Calculated properties

| Formula | System | Functional | Remark | Short lattice constant of the pseudocubic cell [Å] | Intermediate axis length of the pseudocubic unit cell [Å] | max(a$_{pc}$, b$_{pc}$, c$_{pc}$) [Å] |
|---|---|---|---|---|---|---|
| monoclinic (P21/c) Hf0.5Zr0.5O2 with Al on 6.25% of the cation sites, Ge on 3.12% of the cation sites and compensating vacancies on 1.56% of the O sites | stress-free, one quasi-random Zr15Hf14Al2GeO63 cell | LDA | not checked against measurements | 5.039 | 5.105 | 5.244 |
| (Sc, P) co-doped monoclinic Hf$_{0.5}$Zr$_{0.5}$O$_{2}$ (P21/c) with 3.12% Sc and 3.12% P on the cation sites | no applied stress, one SQS realization with cell contents Hf$_{15}$Zr$_{15}$ScPO$_{64}$ | GGA-PBEsol | not checked against measurements | 5.127 | 5.158 | 5.308 |
| monoclinic Hf$_{0.5}$Zr$_{0.5}$O$_{2}$ of space group P21/c doped with Gd (3.12% of cation sites) and Ga (3.12% of cation sites), compensated by vacancies on 1.56% of O sites | no applied stress, one SQS realization with cell contents Hf$_{15}$Zr$_{15}$GdGaO$_{63}$ | GGA-PBEsol | not checked against measurements | 5.123 | 5.192 | 5.292 |
| monoclinic ZrO$_{2}$, space group P21/c, doped with barium (3.12% of cation sites) and containing 1.56% compensating oxygen vacancies | ε$_{xx}$ = ε$_{yy}$ = +1% referred to the polar phase's (001) plane, this phase's own lowest-energy orientation, one SQS realization, Zr$_{31}$BaO$_{63}$ | r2SCAN+rVV10 | not checked against measurements | 5.113 | 5.248 | 5.344 |
| polar orthorhombic (Pca21) ZrO2 with Ge on 6.25% of the cation sites | clamped to the polar phase's (001) plane at +3% biaxial strain, in its own lowest orientation, one quasi-random Zr30Ge2O64 cell | LDA | not checked against measurements | 4.900 | 5.148 | 5.385 |
| tetragonal P42/nmc ZrO$_{2}$ co-doped with Ga on 12.5% of cation sites and F on 6.25% of anion sites | no applied stress, one SQS realization with cell contents Zr$_{28}$Ga$_{4}$O$_{60}$F$_{4}$ | r²SCAN | not checked against measurements | 5.073 | 5.077 | 5.270 |
| monoclinic ZrO$_{2}$ of space group P21/c doped with Al (6.25% of cation sites) and Sc (6.25% of cation sites), compensated by vacancies on 3.12% of O sites | no applied stress, one SQS realization with cell contents Zr$_{28}$Al$_{2}$Sc$_{2}$O$_{62}$ | r2SCAN+rVV10 | not checked against measurements | 5.137 | 5.177 | 5.273 |
| Sc-doped antipolar orthorhombic Pbca ZrO$_{2}$ with 6.25% Sc on the cation sites and 1.56% charge-compensating O vacancies on the O sites | ε$_{xx}$ = ε$_{yy}$ = +3% referred to the polar phase's (001) plane, this phase's own lowest-energy orientation, one SQS realization, Zr$_{30}$Sc$_{2}$O$_{63}$ | LDA | not checked against measurements | 4.861 | 5.166 | 5.357 |